Calculated properties

Cs2Cu3AcF12 [R-3m]
functional: DFT-r2SCAN
5p-projected electron count per Cs site in the occupied bands: 5.9
mean energy of the filled cesium 5p states measured from the Fermi level: -6.65 eV
3d-projected electron count per Cu site in the occupied bands: 8.9
mean energy of the filled copper 3d states measured from the Fermi level: -3.18 eV
6d-projected electron count per Ac site in the occupied bands: 0.8
mean energy of the filled actinium 6d states measured from the Fermi level: -4.69 eV

Ba2CaGa2 intermetallic [R-3m]
functional: DFT-r2SCAN
5p-projected electron count per Ba site in the occupied bands: 6.0
mean energy of the filled barium 5p states measured from the Fermi level: -13.70 eV
4s-projected electron count per Ga site in the occupied bands: 1.5
mean energy of the filled gallium 4s states measured from the Fermi level: -5.37 eV
4p-projected electron count per Ga site in the occupied bands: 3.0
mean energy of the filled gallium 4p states measured from the Fermi level: -1.00 eV

Ra3Y2O5Cl2 [I4/mmm]
functional: DFT-r2SCAN
4d-projected electron count per Y site in the occupied bands: 1.4
centre of gravity of the occupied Y 4d states with respect to the top of the valence band: -1.74 eV
2p-projected electron count per O site in the occupied bands: 5.1
centre of gravity of the occupied O 2p states with respect to the top of the valence band: -1.08 eV
3p-projected electron count per Cl site in the occupied bands: 5.7
centre of gravity of the occupied Cl 3p states with respect to the top of the valence band: -2.77 eV

C15H13CdN3O5S [P-1]
functional: r²SCAN+rVV10
2p-projected electron count per C site in the occupied bands: 2.8
centre of gravity of the occupied C 2p states with respect to the top of the valence band: -4.86 eV
2p-projected electron count per O site in the occupied bands: 5.0
centre of gravity of the occupied O 2p states with respect to the top of the valence band: -2.86 eV
3p-projected electron count per S site in the occupied bands: 1.2
centre of gravity of the occupied S 3p states with respect to the top of the valence band: -6.02 eV

thallium protactinium telluride Tl5PaTe5 [C2/m]
functional: r²SCAN+rVV10
5s-projected electron count per Te site in the occupied bands: 1.7
centre of gravity of the occupied Te 5s states with respect to the top of the valence band: -10.50 eV
5p-projected electron count per Te site in the occupied bands: 4.2
centre of gravity of the occupied Te 5p states with respect to the top of the valence band: -1.89 eV

Y2Co2SnGeC [Cm]
functional: DFT-r2SCAN
4d-projected electron count per Y site in the occupied bands: 2.1
3d-projected electron count per Co site in the occupied bands: 7.8
mean energy of the filled cobalt 3d states measured from the Fermi level: -2.35 eV
5s-projected electron count per Sn site in the occupied bands: 1.3
mean energy of the filled tin 5s states measured from the Fermi level: -8.09 eV
5p-projected electron count per Sn site in the occupied bands: 3.0

RhPt3Zn4 intermetallic [P4/mmm]
functional: DFT-r2SCAN
4d-projected electron count per Rh site in the occupied bands: 8.8
mean energy of the filled rhodium 4d states measured from the Fermi level: -2.39 eV
5d-projected electron count per Pt site in the occupied bands: 9.3
mean energy of the filled platinum 5d states measured from the Fermi level: -3.66 eV
3d-projected electron count per Zn site in the occupied bands: 10
mean energy of the filled zinc 3d states measured from the Fermi level: -7.48 eV

LiMn3(PO4)3 [C2/c]
functional: r²SCAN+U
3d-projected electron count per Mn site in the occupied bands: 5.0
centre of gravity of the occupied Mn 3d states with respect to the top of the valence band: -3.41 eV
3p-projected electron count per P site in the occupied bands: 1.0
centre of gravity of the occupied P 3p states with respect to the top of the valence band: -6.28 eV
2p-projected electron count per O site in the occupied bands: 5.1
centre of gravity of the occupied O 2p states with respect to the top of the valence band: -4.06 eV

cerium actinium oxide Ce2Ac2O7 [Fd-3m]
functional: DFT-r2SCAN
5d-projected electron count per Ce site in the occupied bands: 1.4
centre of gravity of the occupied Ce 5d states with respect to the top of the valence band: -2.12 eV
4f-projected electron count per Ce site in the occupied bands: 0.9
centre of gravity of the occupied Ce 4f states with respect to the top of the valence band: -0.74 eV
6d-projected electron count per Ac site in the occupied bands: 1.0
centre of gravity of the occupied Ac 6d states with respect to the top of the valence band: -1.75 eV

WNi6Ir intermetallic [Fmmm]
functional: DFT-r2SCAN
5d-projected electron count per W site in the occupied bands: 5.0
mean energy of the filled tungsten 5d states measured from the Fermi level: -3.82 eV
3d-projected electron count per Ni site in the occupied bands: 8.8
mean energy of the filled nickel 3d states measured from the Fermi level: -2.04 eV
5d-projected electron count per Ir site in the occupied bands: 8.0
mean energy of the filled iridium 5d states measured from the Fermi level: -3.92 eV

LaScNi10 [Pmmm]
functional: DFT-r2SCAN
5d-projected electron count per La site in the occupied bands: 2.6
mean energy of the filled lanthanum 5d states measured from the Fermi level: -2.91 eV
4f-projected electron count per La site in the occupied bands: 0.3
mean energy of the filled lanthanum 4f states measured from the Fermi level: -1.86 eV
3d-projected electron count per Sc site in the occupied bands: 1.8
mean energy of the filled scandium 3d states measured from the Fermi level: -2.51 eV

TlCuI2Br6 [P-1]
functional: r²SCAN+rVV10
6s-projected electron count per Tl site in the occupied bands: 1.6
centre of gravity of the occupied Tl 6s states with respect to the top of the valence band: -4.86 eV
6p-projected electron count per Tl site in the occupied bands: 1.2
3d-projected electron count per Cu site in the occupied bands: 9.5
centre of gravity of the occupied Cu 3d states with respect to the top of the valence band: -2.56 eV
5p-projected electron count per I site in the occupied bands: 4.7

cesium lead oxide Cs2PbO2 [P-1]
functional: r²SCAN+rVV10
5p-projected electron count per Cs site in the occupied bands: 5.9
centre of gravity of the occupied Cs 5p states with respect to the top of the valence band: -8.21 eV
6s-projected electron count per Pb site in the occupied bands: 1.5
centre of gravity of the occupied Pb 6s states with respect to the top of the valence band: -6.39 eV
6p-projected electron count per Pb site in the occupied bands: 1.4
centre of gravity of the occupied Pb 6p states with respect to the top of the valence band: -2.04 eV

Rb3TeSe2 [P-62m]
functional: r²SCAN+rVV10
4p-projected electron count per Se site in the occupied bands: 4.8
centre of gravity of the occupied Se 4p states with respect to the top of the valence band: -1.82 eV

C6H10Br2N2 [P21/c]
functional: r²SCAN+rVV10
4p-projected electron count per Br site in the occupied bands: 5.7
centre of gravity of the occupied Br 4p states with respect to the top of the valence band: -0.60 eV

calcium nickel platinum antimonide Ca2Ni3PtSb4 [P-4m2]
functional: DFT-r2SCAN
5p-projected electron count per Sb site in the occupied bands: 3.8
mean energy of the filled antimony 5p states measured from the Fermi level: -3.79 eV